## FrUTaO6 (space group P21, monoclinic)
DFT (r2SCAN) results
density: 7.73 g/cm³
energy above competing phases: -34 meV/atom

## Eu3MgSi2O8 (space group P-3, trigonal)
DFT (r2SCAN) results
density: 6.22 g/cm³
energy above competing phases: 8 meV/atom
cohesive energy: 6.07 eV/atom